{"compound": "Sn2PtSe6 (tin platinum selenide)", "space_group": "C2/m, #12", "system": "Cl_{Se} defect (next to 1 Pt and 2 Sn), 1 in every 18 substituted", "method": "optB88-vdW", "remark": "doubtful: it includes the strain energy of another functional's geometry", "substitution energy [eV]": -0.56}
{"compound": "AgPb2ClBr4", "space_group": "C2/m, #12", "system": "Bi_{Pb} defect, 1 in every 6 substituted", "method": "LAK", "remark": "doubtful: it includes the strain energy of another functional's geometry", "substitution energy [eV]": 2.02}
{"compound": "Mg2SeTe", "space_group": "R3m", "system": "Bi substituting for Se, 1 in 16", "method": "r2SCAN+rVV10", "remark": "doubtful: it includes the strain energy of another functional's geometry", "substitution energy [eV]": 3.48}
{"compound": "WMn2Si (tungsten manganese silicide)", "space_group": "P4/mmm, #123", "system": "Al_{Si} defect, 1 in every 8 substituted", "method": "r2SCAN+rVV10", "substitution energy [eV]": 0.25}
{"compound": "MgZnMo2N4 (magnesium zinc molybdenum nitride)", "space_group": "P-3m1, #164", "system": "C_{N} defect (next to 3 Mg and 3 Mo), 1 in every 16 substituted", "method": "HSE06", "substitution energy [eV]": 2.69}
{"compound": "La2BiS (lanthanum bismuth sulfide)", "space_group": "R-3m, #166", "system": "Ba_{La} defect, 1 in every 14 substituted", "method": "r2SCAN+D3(BJ)-ATM+SOC", "remark": "doubtful: it includes the strain energy of another functional's geometry", "substitution energy [eV]": 0.35}
{"compound": "cubic MgZrF6", "system": "vanadium-on-Zr substitution, 1 in every 4 substituted", "method": "r2SCAN+rVV10", "substitution energy [eV]": 5.06}
{"compound": "T′-La2CuO4", "space_group": "I4/mmm, #139", "system": "As_{O} defect (6-fold site), 1 in every 20 substituted", "method": "HSE06", "substitution energy [eV]": 3.90}
{"compound": "WPt3 intermetallic", "space_group": "P63/mmc, #194", "system": "Ta_{W} defect, 1 in every 6 substituted", "method": "PBEsol", "substitution energy [eV]": -1.95}
{"compound": "MnGa4 intermetallic", "space_group": "R-3m, #166", "system": "W_{Mn} defect, 1 in every 6 substituted", "method": "MACE-MPA-0 (machine-learned potential)", "substitution energy [eV]": 1.62}
{"compound": "Zn2SnGeO6", "space_group": "R3, #146", "system": "Al_{Zn} defect (site 2 of 2), 1 in every 8 substituted", "method": "rev-vdW-DF2", "remark": "doubtful: it includes the strain energy of another functional's geometry", "substitution energy [eV]": -3.14}
{"compound": "CaNi4Ga8 intermetallic", "space_group": "C2/m, #12", "system": "Pt_{Ni} defect, 1 in every 8 substituted", "method": "HSE06", "substitution energy [eV]": -0.80}
{"compound": "MgZn2-type ScTc2", "system": "Zr_{Sc} defect, 1 in every 12 substituted", "method": "LDA", "remark": "doubtful: it includes the strain energy of another functional's geometry", "substitution energy [eV]": -0.11}
{"compound": "TiMoSSe3", "space_group": "P-6m2, #187", "system": "vanadium-on-Ti substitution, 1 in every 6 substituted", "method": "rev-vdW-DF2", "substitution energy [eV]": 1.03}
{"compound": "HgAl2SeTe3", "space_group": "P1", "system": "S substituting for Se, 1 in 5", "method": "PBEsol", "substitution energy [eV]": -0.24}
{"compound": "V2AlC MAX phase", "space_group": "P63/mmc, #194", "system": "Ge_{C} defect, 1 in every 8 substituted", "method": "LDA", "remark": "doubtful: it includes the strain energy of another functional's geometry", "substitution energy [eV]": 4.85}